Computed values

Calculations on DyIn2Tl2 [Cmmm] with r2SCAN yield a formation enthalpy of -0.3 eV per atom.
With r2SCAN, we obtain for GeNbTc2 [P6_3/mmc] a formation enthalpy of -0.1 eV per atom.
Calculations on Ba2Mo3Sb3 [P-6m2] with r2SCAN+rVV10 yield a formation enthalpy of -0.6 eV per atom.
Calculations on HoLaO2Te [I4mm] with r2SCAN yield a formation enthalpy of -3.3 eV per atom.
With r2SCAN+rVV10, we obtain for CaCl4Cs2 [I4/mmm] a formation enthalpy of -2.6 eV per atom.
Calculations on CuZnAs [F-43m] with r2SCAN+rVV10 yield a formation enthalpy of 0.0 eV per atom.
With r2SCAN+rVV10, we obtain for Br3PbRb [P4/mbm] a formation enthalpy of -1.4 eV per atom.
Calculations on Sr(IO3)2 [P-3] with r2SCAN+rVV10 yield a formation enthalpy of -1.2 eV per atom. In experiments on Sr(IO3)2 (P-1), the formation enthalpy is -1019.2 kJ/mol (298 K).
Calculations on Cu4Si4YZr [P4/mmm] with r2SCAN yield a formation enthalpy of -0.6 eV per atom.
With r2SCAN, we obtain for Na2TlPb [Fm-3m] a formation enthalpy of -0.2 eV per atom.
Calculations on Ca3O2 [P-3m1] with r2SCAN+rVV10 yield a formation enthalpy of -2.5 eV per atom.
Calculations on CsIn3Sc2Te8 [C2/m] with r2SCAN+rVV10 yield a formation enthalpy of -0.9 eV per atom.
With r2SCAN+rVV10, we obtain for Ge23Si4 [Imma] a formation enthalpy of 0.0 eV per atom.
With r2SCAN+U, we obtain for CoCrF6 [P-1] a formation enthalpy of -2.6 eV per atom.
Calculations on CaCl2F8 [P4/mcc] with r2SCAN yield a formation enthalpy of -1.6 eV per atom.
Calculations on Au3Li [P6_3/mmc] with r2SCAN yield a formation enthalpy of -0.4 eV per atom.
With r2SCAN+rVV10, we obtain for SrS4O13 [P1] (no spin) a formation enthalpy of -1.6 eV per atom.
With r2SCAN+rVV10, we obtain for Rb2PtCl4F2 [I4/mmm] a formation enthalpy of -1.8 eV per atom.
With r2SCAN+rVV10, we obtain for Al2Se3 [Cc] a formation enthalpy of -1.0 eV per atom. Experiment gives Al2Se3 (Cc) a formation enthalpy of -566.9 kJ/mol (monoclinic, 298.15 K).
With r2SCAN+rVV10, we obtain for Ga3In4Se3 [P-3] a formation enthalpy of -0.4 eV per atom.
Calculations on Cs3Se8Zr4 [Pm] with r2SCAN+rVV10 yield a formation enthalpy of -1.6 eV per atom.
With r2SCAN, we obtain for MoO3 [P31c] a formation enthalpy of -2.1 eV per atom. When MoO3 (Pnma) is measured, the formation enthalpy is -756 kJ/mol (298 K).
Calculations on Br12Ca7Hg5O6 [Pm] with r2SCAN+rVV10 yield a formation enthalpy of -1.8 eV per atom.
With r2SCAN, we obtain for Al2NbZn [P4/mmm] a formation enthalpy of -0.3 eV per atom.